Relaxed structures from a DFT study of Ni at the coincidence interface of Mo(110) with N-terminated TiN(111)

They can include metastable forms and reference structures, such as a clean host or a free molecule. Learned potentials proposed many of the starting structures, and made any amorphous part.

A slab (Mo83N52NiTi39, net moment 1.7 μB), relaxed in r2SCAN with the first 40 atoms held:
175
Lattice="7.2762 2.5725 0 -1.819 12.8626 0 0 0 32.88" pbc="T T F"
Ti 1.447 0.794 12.41
Ti 2.827 3.326 12.444
Ti 5.783 3.336 12.438
Ti 1.125 11.125 12.406
Ti 4.052 11.103 12.439
Ti 2.544 13.684 12.387
Ti 5.472 13.695 12.376
Ti -0.108 3.313 12.483
Ti 4.223 5.902 12.506
Ti -0.28 8.522 12.495
Ti 5.615 8.504 12.55
Ti 1.272 5.947 12.568
Ti 2.655 8.497 12.605
N 1.364 2.379 13.618
N 4.292 2.438 13.577
N 1.12 12.862 13.637
N 5.439 15.36 13.578
N 2.763 4.922 13.72
N 5.657 4.893 13.733
N -0.326 10.363 13.742
N 4.077 12.933 13.737
N -0.099 4.889 13.768
N 4.308 7.502 13.803
N 2.532 10.395 13.789
N 5.403 10.395 13.829
N 1.118 7.726 13.937
Mo 1.327 3.854 15.044
Mo 4.039 3.883 15.068
Mo 5.771 6.43 15.09
Mo 2.882 6.502 15.072
Mo 1.113 11.383 15.127
Mo 5.624 13.909 15.115
Mo 2.06 1.147 15.241
Mo 6.667 3.719 15.226
Mo -0.511 8.806 15.199
Mo 3.935 11.397 15.161
Mo 2.918 13.994 15.183
Mo 0.17 6.25 15.302
Mo 4.79 8.903 15.285
Mo 2.164 9.014 15.379
Ni 5.619 8.501 5.568
N 1.359 2.53 6.515
N 4.306 2.508 6.505
N -0.209 5.106 6.524
N 4.206 7.664 6.535
N -0.303 10.18 6.529
N 5.582 10.152 6.529
N 1.092 12.777 6.503
N 4.043 12.76 6.512
N 5.429 15.36 6.498
N 2.76 5.103 6.552
N 5.699 5.106 6.561
N 1.237 7.626 6.61
N 2.652 10.185 6.579
Ti -0.093 1.616 7.307
Ti 2.834 1.625 7.286
Ti 1.3 4.212 7.328
Ti 4.23 4.189 7.327
Ti -0.385 11.91 7.294
Ti 2.552 11.929 7.321
Ti 5.498 11.91 7.322
Ti 3.956 14.482 7.287
Ti 2.729 6.783 7.389
Ti 1.156 9.358 7.382
Ti 5.654 6.718 7.478
Ti -0.171 6.807 7.513
Ti 4.054 9.384 7.492
N 1.426 0.798 8.789
N 2.814 3.385 8.822
N 5.764 3.37 8.809
N 1.157 11.052 8.834
N 2.553 13.64 8.788
N 5.496 13.624 8.799
N -0.122 3.384 8.855
N 1.288 5.942 8.887
N 4.219 5.949 8.883
N -0.242 8.481 8.88
N 2.706 8.494 8.907
N 5.632 8.5 8.936
N 4.102 11.045 8.857
Ti 1.368 2.473 9.958
Ti 4.317 2.479 9.957
Ti 5.706 5.04 10.003
Ti 2.764 5.064 10.021
Ti -0.306 10.202 9.997
Ti 2.636 10.204 10.047
Ti 1.101 12.773 9.962
Ti 4.032 12.771 9.974
Ti 5.437 15.339 9.954
Ti -0.163 5.074 10.091
Ti 1.261 7.642 10.123
Ti 4.185 7.649 10.12
Ti 5.595 10.201 10.089
N -0.064 1.63 11.197
N 2.872 1.64 11.171
N 4.27 4.2 11.227
N -0.347 11.934 11.175
N 2.587 11.939 11.209
N 5.526 11.939 11.247
N 3.991 14.504 11.167
N 1.331 4.202 11.273
N -0.207 6.782 11.343
N 2.732 6.773 11.343
N 5.674 6.768 11.308
N 1.192 9.363 11.302
N 4.118 9.356 11.34
Mo 2.981 2.506 17.338
Mo 5.729 2.488 17.34
Mo 0.258 2.511 17.375
Mo 2.099 5.074 17.388
Mo 4.807 5.091 17.383
Mo -0.623 12.755 17.373
Mo 2.094 12.762 17.407
Mo 4.815 12.762 17.417
Mo -0.646 5.048 17.469
Mo 1.176 7.622 17.494
Mo 3.908 7.618 17.484
Mo 0.255 10.207 17.453
Mo 3 10.228 17.519
Mo 5.719 10.215 17.492
Mo 2.083 1.206 19.626
Mo 1.2 3.771 19.638
Mo 3.923 3.774 19.625
Mo 6.642 3.777 19.618
Mo 2.977 14.069 19.646
Mo 0.275 6.337 19.682
Mo 3.008 6.34 19.664
Mo 5.74 6.336 19.655
Mo -0.659 8.915 19.677
Mo 2.079 8.92 19.694
Mo 4.817 8.911 19.697
Mo -1.579 11.501 19.652
Mo 1.145 11.498 19.662
Mo 3.882 11.502 19.678
Mo 0.26 2.483 21.861
Mo 2.983 2.488 21.876
Mo 5.709 2.481 21.882
Mo 2.092 5.046 21.887
Mo -0.637 5.055 21.89
Mo 4.813 5.055 21.866
Mo 1.181 7.628 21.895
Mo 3.909 7.628 21.897
Mo 0.266 10.218 21.883
Mo 2.994 10.208 21.888
Mo 5.723 10.216 21.902
Mo -0.653 12.787 21.864
Mo 2.085 12.803 21.881
Mo 4.815 12.79 21.886
Mo 2.104 1.187 24.101
Mo 1.192 3.777 24.11
Mo 3.938 3.762 24.127
Mo 6.64 3.79 24.051
Mo 0.268 6.345 24.138
Mo 3.002 6.345 24.139
Mo 5.744 6.345 24.149
Mo -0.662 8.916 24.116
Mo 4.807 8.915 24.143
Mo -1.577 11.524 24.122
Mo 1.158 11.485 24.061
Mo 3.865 11.51 24.133
Mo 2.993 14.068 24.146
Mo 2.065 8.919 24.155
Mo 0.354 2.432 26.229
Mo 3.063 2.569 26.187
Mo 2.111 5.062 26.234
Mo 4.875 5.051 26.211
Mo 2.927 10.216 26.214
Mo 5.693 10.199 26.235
Mo 0.165 10.252 26.236
Mo 4.739 12.68 26.201
Mo -0.634 5.048 26.259
Mo 1.169 7.641 26.258
Mo 3.907 7.63 26.258
Mo 0.59 12.752 26.4
Mo 5.355 15.375 26.406

A slab (Mo82N52NiTi39), relaxed in r2SCAN with the first 40 atoms held:
174
Lattice="7.2762 2.5725 0 -1.819 12.8626 0 0 0 32.88" pbc="T T F"
Ti 1.447 0.794 12.41
Ti 2.827 3.326 12.444
Ti 5.783 3.336 12.438
Ti 1.125 11.125 12.406
Ti 4.052 11.103 12.439
Ti 2.544 13.684 12.387
Ti 5.472 13.695 12.376
Ti -0.108 3.313 12.483
Ti 4.223 5.902 12.506
Ti -0.28 8.522 12.495
Ti 5.615 8.504 12.55
Ti 1.272 5.947 12.568
Ti 2.655 8.497 12.605
N 1.364 2.379 13.618
N 4.292 2.438 13.577
N 1.12 12.862 13.637
N 5.439 15.36 13.578
N 2.763 4.922 13.72
N 5.657 4.893 13.733
N -0.326 10.363 13.742
N 4.077 12.933 13.737
N -0.099 4.889 13.768
N 4.308 7.502 13.803
N 2.532 10.395 13.789
N 5.403 10.395 13.829
N 1.118 7.726 13.937
Mo 1.327 3.854 15.044
Mo 4.039 3.883 15.068
Mo 5.771 6.43 15.09
Mo 2.882 6.502 15.072
Mo 1.113 11.383 15.127
Mo 5.624 13.909 15.115
Mo 2.06 1.147 15.241
Mo 6.667 3.719 15.226
Mo -0.511 8.806 15.199
Mo 3.935 11.397 15.161
Mo 2.918 13.994 15.183
Mo 0.17 6.25 15.302
Mo 4.79 8.903 15.285
Mo 2.164 9.014 15.379
N 1.363 2.516 6.519
N 4.303 2.508 6.507
N 5.699 5.094 6.538
N -0.302 10.194 6.533
N 1.09 12.778 6.503
N 4.032 12.771 6.515
N 5.425 15.36 6.5
N -0.176 5.085 6.577
N 2.761 5.092 6.558
N 1.231 7.635 6.587
N 4.165 7.645 6.587
N 2.636 10.193 6.555
N 5.572 10.198 6.574
Ti -0.104 1.63 7.283
Ti 2.834 1.625 7.273
Ti 1.299 4.21 7.331
Ti 4.235 4.208 7.304
Ti -0.384 11.911 7.28
Ti 2.557 11.912 7.297
Ti 5.499 11.915 7.321
Ti 3.953 14.485 7.274
Ti -0.235 6.782 7.385
Ti 2.702 6.784 7.379
Ti 5.639 6.787 7.36
Ti 1.163 9.346 7.35
Ti 4.104 9.349 7.372
N 1.432 0.797 8.807
N 2.82 3.378 8.849
N 5.766 3.375 8.823
N 1.159 11.055 8.845
N 2.554 13.647 8.806
N 5.497 13.635 8.82
N -0.118 3.372 8.877
N 1.287 5.933 8.917
N 4.218 5.938 8.902
N -0.246 8.485 8.899
N 2.691 8.492 8.92
N 5.625 8.498 8.921
N 4.093 11.053 8.874
Ti 1.372 2.464 9.945
Ti 5.439 15.339 9.949
Ti 4.321 2.475 9.951
Ti 5.706 5.049 9.968
Ti 2.761 5.055 10.002
Ti -0.303 10.201 9.984
Ti 2.642 10.196 10.017
Ti 5.59 10.205 10.05
Ti 1.105 12.769 9.954
Ti 4.034 12.773 9.965
Ti -0.167 5.067 10.06
Ti 1.248 7.635 10.095
Ti 4.177 7.643 10.088
N -0.066 1.634 11.197
N 2.874 1.64 11.173
N 4.272 4.203 11.227
N -0.345 11.935 11.176
N 2.589 11.936 11.207
N 5.526 11.936 11.243
N 3.993 14.505 11.169
N 1.329 4.204 11.272
N -0.211 6.778 11.333
N 2.729 6.773 11.337
N 5.67 6.769 11.3
N 1.194 9.359 11.295
N 4.12 9.353 11.33
Mo 2.983 2.506 17.342
Mo 5.73 2.488 17.342
Mo 0.261 2.513 17.373
Mo 2.098 5.074 17.386
Mo 4.809 5.089 17.384
Mo -0.626 12.756 17.377
Mo 2.092 12.76 17.408
Mo 4.813 12.762 17.422
Mo -0.647 5.048 17.469
Mo 1.176 7.626 17.496
Mo 3.91 7.616 17.479
Mo 0.25 10.209 17.456
Mo 2.998 10.229 17.517
Mo 5.718 10.215 17.491
Mo 2.077 1.201 19.617
Mo 1.197 3.764 19.628
Mo 3.922 3.768 19.624
Mo 6.64 3.773 19.623
Mo 5.747 6.336 19.644
Mo 2.977 14.07 19.642
Mo 0.281 6.333 19.686
Mo 3.007 6.336 19.662
Mo -0.658 8.923 19.683
Mo 2.079 8.921 19.688
Mo 4.814 8.914 19.696
Mo -1.59 11.507 19.661
Mo 1.143 11.502 19.663
Mo 3.882 11.505 19.679
Mo 2.981 2.486 21.85
Mo 4.828 5.057 21.845
Mo 0.263 2.467 21.873
Mo 5.687 2.512 21.92
Mo 2.119 5.03 21.886
Mo -0.625 5.054 21.875
Mo 1.182 7.629 21.887
Mo 3.916 7.623 21.876
Mo 0.255 10.221 21.888
Mo 2.987 10.213 21.899
Mo 5.721 10.21 21.887
Mo -0.665 12.785 21.881
Mo 2.081 12.805 21.888
Mo 4.796 12.795 21.894
Ni 3.963 3.727 23.954
Mo 2.112 1.23 24.087
Mo 1.195 3.761 24.1
Mo 0.272 6.339 24.112
Mo 3.008 6.317 24.095
Mo 5.714 6.309 24.096
Mo -0.639 8.921 24.112
Mo 2.094 8.91 24.13
Mo 4.823 8.904 24.132
Mo -1.591 11.521 24.128
Mo 1.169 11.5 24.122
Mo 3.9 11.486 24.133
Mo 6.62 3.774 24.169
Mo 2.985 14.089 24.151
Mo 2.989 2.439 26.148
Mo 2.202 5.01 26.124
Mo 0.357 2.51 26.21
Mo -0.615 5.046 26.227
Mo 4.874 5.113 26.157
Mo 1.185 7.604 26.218
Mo 3.976 7.585 26.243
Mo 0.235 10.186 26.229
Mo 2.984 10.186 26.238
Mo 5.697 10.214 26.243
Mo 4.831 12.729 26.201
Mo -0.597 12.79 26.204
Mo 1.999 12.754 26.217

A slab (Mo83N52NiTi39, net moment 1.6 μB), relaxed in r2SCAN with the first 40 atoms held:
175
Lattice="7.2762 2.5725 0 -1.819 12.8626 0 0 0 32.88" pbc="T T F"
Ti 1.447 0.794 12.41
Ti 2.827 3.326 12.444
Ti 5.783 3.336 12.438
Ti 1.125 11.125 12.406
Ti 4.052 11.103 12.439
Ti 2.544 13.684 12.387
Ti 5.472 13.695 12.376
Ti -0.108 3.313 12.483
Ti 4.223 5.902 12.506
Ti -0.28 8.522 12.495
Ti 5.615 8.504 12.55
Ti 1.272 5.947 12.568
Ti 2.655 8.497 12.605
N 1.364 2.379 13.618
N 4.292 2.438 13.577
N 1.12 12.862 13.637
N 5.439 15.36 13.578
N 2.763 4.922 13.72
N 5.657 4.893 13.733
N -0.326 10.363 13.742
N 4.077 12.933 13.737
N -0.099 4.889 13.768
N 4.308 7.502 13.803
N 2.532 10.395 13.789
N 5.403 10.395 13.829
N 1.118 7.726 13.937
Mo 1.327 3.854 15.044
Mo 4.039 3.883 15.068
Mo 5.771 6.43 15.09
Mo 2.882 6.502 15.072
Mo 1.113 11.383 15.127
Mo 5.624 13.909 15.115
Mo 2.06 1.147 15.241
Mo 6.667 3.719 15.226
Mo -0.511 8.806 15.199
Mo 3.935 11.397 15.161
Mo 2.918 13.994 15.183
Mo 0.17 6.25 15.302
Mo 4.79 8.903 15.285
Mo 2.164 9.014 15.379
Ni -0.132 3.402 5.54
N 1.328 2.55 6.468
N 4.301 2.527 6.503
N -0.168 5.043 6.528
N 5.739 5.118 6.492
N -0.301 10.198 6.53
N 1.086 12.799 6.5
N 4.033 12.776 6.513
N 5.425 15.375 6.522
N 2.768 5.088 6.581
N 1.23 7.625 6.58
N 4.178 7.641 6.606
N 2.635 10.197 6.553
N 5.58 10.193 6.568
Ti 2.832 1.635 7.273
Ti 4.262 4.214 7.323
Ti -0.373 11.903 7.303
Ti 2.555 11.917 7.307
Ti 5.501 11.916 7.332
Ti 3.944 14.472 7.297
Ti -0.088 1.565 7.403
Ti -0.236 6.782 7.381
Ti 2.694 6.801 7.411
Ti 1.161 9.348 7.361
Ti 4.097 9.37 7.391
Ti 1.36 4.244 7.461
Ti 5.589 6.83 7.481
N 1.425 0.813 8.786
N 2.823 3.385 8.824
N 5.765 3.386 8.806
N 1.151 11.061 8.827
N 5.493 13.635 8.808
N 2.547 13.657 8.782
N -0.111 3.376 8.895
N 1.29 5.926 8.895
N 4.231 5.94 8.891
N -0.247 8.477 8.874
N 2.689 8.491 8.905
N 5.633 8.488 8.898
N 4.09 11.052 8.856
Ti 1.377 2.482 9.986
Ti 4.322 2.492 9.965
Ti 2.777 5.076 10.044
Ti 5.715 5.064 10.014
Ti -0.309 10.198 9.989
Ti 2.635 10.198 10.025
Ti 1.102 12.779 9.96
Ti 4.029 12.775 9.968
Ti 5.442 15.341 9.972
Ti -0.16 5.069 10.093
Ti 1.244 7.634 10.103
Ti 4.172 7.652 10.112
Ti 5.588 10.201 10.059
N -0.062 1.631 11.206
N 2.878 1.64 11.176
N 4.274 4.204 11.235
N -0.344 11.932 11.176
N 2.587 11.937 11.203
N 5.523 11.935 11.239
N 3.992 14.503 11.17
N 1.333 4.208 11.282
N -0.213 6.784 11.336
N 2.727 6.78 11.343
N 5.67 6.775 11.309
N 1.191 9.36 11.292
N 4.116 9.358 11.332
Mo 2.981 2.506 17.338
Mo 5.729 2.488 17.34
Mo 0.258 2.511 17.375
Mo 2.099 5.074 17.388
Mo 4.807 5.091 17.383
Mo -0.623 12.755 17.373
Mo 2.094 12.762 17.407
Mo 4.815 12.762 17.417
Mo -0.646 5.048 17.468
Mo 1.176 7.623 17.494
Mo 3.909 7.619 17.484
Mo 0.255 10.207 17.453
Mo 3 10.228 17.519
Mo 5.719 10.215 17.492
Mo 2.083 1.206 19.626
Mo 1.201 3.771 19.637
Mo 3.923 3.774 19.625
Mo 6.642 3.777 19.618
Mo 2.977 14.069 19.646
Mo 0.275 6.337 19.682
Mo 3.008 6.34 19.663
Mo 5.74 6.336 19.655
Mo -0.659 8.916 19.677
Mo 2.079 8.92 19.694
Mo 4.817 8.911 19.697
Mo -1.579 11.501 19.652
Mo 1.145 11.499 19.662
Mo 3.882 11.502 19.678
Mo 0.261 2.484 21.862
Mo 2.983 2.488 21.876
Mo 5.709 2.482 21.882
Mo 2.093 5.046 21.887
Mo -0.636 5.055 21.89
Mo 4.814 5.055 21.865
Mo 1.182 7.629 21.895
Mo 3.91 7.628 21.897
Mo 0.267 10.218 21.882
Mo 2.995 10.208 21.888
Mo 5.724 10.216 21.902
Mo -0.652 12.787 21.865
Mo 2.085 12.804 21.882
Mo 4.815 12.791 21.886
Mo 6.641 3.79 24.05
Mo 2.104 1.185 24.104
Mo 1.193 3.777 24.11
Mo 3.938 3.763 24.126
Mo 0.27 6.346 24.139
Mo 3.005 6.346 24.139
Mo 5.746 6.346 24.149
Mo -0.66 8.917 24.116
Mo 4.809 8.916 24.144
Mo -1.578 11.523 24.118
Mo 1.159 11.485 24.061
Mo 3.866 11.511 24.133
Mo 2.992 14.068 24.146
Mo 2.067 8.92 24.155
Mo 0.358 2.436 26.231
Mo 3.068 2.575 26.189
Mo 2.114 5.064 26.235
Mo 4.879 5.051 26.211
Mo 2.931 10.216 26.215
Mo 5.696 10.201 26.235
Mo 0.17 10.256 26.235
Mo 4.744 12.686 26.199
Mo -0.632 5.049 26.26
Mo 1.171 7.642 26.258
Mo 3.909 7.631 26.258
Mo 0.6 12.757 26.402
Mo 5.365 15.38 26.404

A slab (Mo83N52NiTi39, net moment 1.5 μB), relaxed in r2SCAN with the first 40 atoms held:
175
Lattice="7.2762 2.5725 0 -1.819 12.8626 0 0 0 32.88" pbc="T T F"
Ti 1.447 0.794 12.41
Ti 2.827 3.326 12.444
Ti 5.783 3.336 12.438
Ti 1.125 11.125 12.406
Ti 4.052 11.103 12.439
Ti 2.544 13.684 12.387
Ti 5.472 13.695 12.376
Ti -0.108 3.313 12.483
Ti 4.223 5.902 12.506
Ti -0.28 8.522 12.495
Ti 5.615 8.504 12.55
Ti 1.272 5.947 12.568
Ti 2.655 8.497 12.605
N 1.364 2.379 13.618
N 4.292 2.438 13.577
N 1.12 12.862 13.637
N 5.439 15.36 13.578
N 2.763 4.922 13.72
N 5.657 4.893 13.733
N -0.326 10.363 13.742
N 4.077 12.933 13.737
N -0.099 4.889 13.768
N 4.308 7.502 13.803
N 2.532 10.395 13.789
N 5.403 10.395 13.829
N 1.118 7.726 13.937
Mo 1.327 3.854 15.044
Mo 4.039 3.883 15.068
Mo 5.771 6.43 15.09
Mo 2.882 6.502 15.072
Mo 1.113 11.383 15.127
Mo 5.624 13.909 15.115
Mo 2.06 1.147 15.241
Mo 6.667 3.719 15.226
Mo -0.511 8.806 15.199
Mo 3.935 11.397 15.161
Mo 2.918 13.994 15.183
Mo 0.17 6.25 15.302
Mo 4.79 8.903 15.285
Mo 2.164 9.014 15.379
Ni 5.752 3.385 5.518
N 5.394 15.392 6.447
N 1.373 2.513 6.542
N 4.344 2.533 6.462
N 5.709 5.049 6.486
N -0.306 10.213 6.529
N 1.09 12.797 6.5
N 4.033 12.784 6.535
N -0.176 5.073 6.569
N 2.774 5.088 6.576
N 1.231 7.637 6.585
N 4.173 7.638 6.58
N 2.637 10.197 6.553
N 5.574 10.201 6.57
Ti 2.862 1.632 7.296
Ti -0.386 11.922 7.274
Ti 2.549 11.898 7.318
Ti 5.511 11.905 7.342
Ti -0.045 1.662 7.413
Ti 1.292 4.224 7.363
Ti 4.187 4.252 7.424
Ti -0.236 6.781 7.393
Ti 2.697 6.803 7.398
Ti 5.639 6.781 7.353
Ti 1.161 9.349 7.359
Ti 4.107 9.349 7.381
Ti 3.972 14.42 7.393
N 1.434 0.805 8.785
N 2.833 3.378 8.84
N 5.773 3.378 8.841
N 1.152 11.067 8.823
N 2.551 13.659 8.791
N 5.487 13.653 8.798
N -0.113 3.362 8.855
N 1.285 5.931 8.902
N 4.227 5.924 8.877
N -0.254 8.491 8.878
N 2.689 8.489 8.9
N 5.624 8.488 8.897
N 4.089 11.055 8.862
Ti 1.388 2.487 9.988
Ti 4.329 2.493 9.987
Ti 2.755 5.071 10.033
Ti 5.712 5.057 10.009
Ti -0.31 10.208 9.99
Ti 2.637 10.194 10.022
Ti 1.107 12.78 9.964
Ti 4.035 12.769 9.985
Ti 5.445 15.358 9.978
Ti -0.17 5.069 10.068
Ti 1.24 7.636 10.1
Ti 4.174 7.64 10.093
Ti 5.585 10.2 10.054
N -0.062 1.637 11.207
N 2.877 1.64 11.181
N 4.272 4.208 11.237
N -0.342 11.934 11.178
N 2.588 11.934 11.207
N 5.527 11.933 11.242
N 3.997 14.504 11.177
N 1.326 4.208 11.277
N -0.215 6.78 11.331
N 2.726 6.778 11.337
N 5.669 6.774 11.302
N 1.19 9.361 11.29
N 4.116 9.353 11.326
Mo 2.981 2.506 17.337
Mo 5.729 2.488 17.34
Mo 0.258 2.511 17.375
Mo 2.099 5.074 17.388
Mo 4.807 5.091 17.382
Mo -0.623 12.755 17.373
Mo 2.094 12.763 17.407
Mo 4.815 12.762 17.417
Mo -0.645 5.048 17.468
Mo 1.177 7.623 17.494
Mo 3.909 7.619 17.484
Mo 0.255 10.207 17.453
Mo 3 10.229 17.519
Mo 5.719 10.215 17.492
Mo 2.083 1.206 19.626
Mo 1.201 3.771 19.637
Mo 3.923 3.775 19.625
Mo 6.642 3.777 19.618
Mo 2.977 14.07 19.646
Mo 0.275 6.337 19.682
Mo 3.009 6.34 19.664
Mo 5.74 6.336 19.655
Mo -0.659 8.916 19.677
Mo 2.079 8.92 19.694
Mo 4.817 8.911 19.697
Mo -1.579 11.501 19.652
Mo 1.145 11.499 19.662
Mo 3.883 11.502 19.678
Mo 0.261 2.484 21.862
Mo 2.983 2.488 21.876
Mo 5.709 2.483 21.882
Mo 2.093 5.046 21.887
Mo -0.636 5.055 21.89
Mo 4.814 5.055 21.865
Mo 1.182 7.629 21.895
Mo 3.91 7.628 21.897
Mo 0.268 10.218 21.882
Mo 2.995 10.209 21.888
Mo 5.724 10.216 21.902
Mo -0.652 12.787 21.864
Mo 2.086 12.805 21.882
Mo 4.816 12.791 21.886
Mo 6.641 3.79 24.05
Mo 2.105 1.186 24.104
Mo 1.194 3.778 24.11
Mo 3.938 3.763 24.126
Mo 0.27 6.346 24.139
Mo 3.005 6.346 24.139
Mo 5.746 6.346 24.149
Mo -0.66 8.917 24.115
Mo 4.81 8.916 24.144
Mo -1.578 11.523 24.118
Mo 1.16 11.485 24.061
Mo 3.866 11.511 24.133
Mo 2.992 14.069 24.146
Mo 2.067 8.92 24.155
Mo 0.359 2.437 26.231
Mo 3.069 2.575 26.189
Mo 2.115 5.065 26.235
Mo 4.879 5.051 26.211
Mo 2.931 10.216 26.215
Mo 5.696 10.202 26.235
Mo 0.171 10.256 26.235
Mo 4.745 12.686 26.198
Mo -0.631 5.05 26.26
Mo 1.172 7.642 26.257
Mo 3.91 7.631 26.258
Mo 0.601 12.757 26.402
Mo 5.366 15.38 26.404
